## Hf2O in No. 162
DFT (PBEsol) results
net spin moment: 0.0 μB per atom

## TiNb3O6 in No. 182
r²SCAN+U results
remark: the magnetic order is undecided
net spin moment: 0.1 μB per atom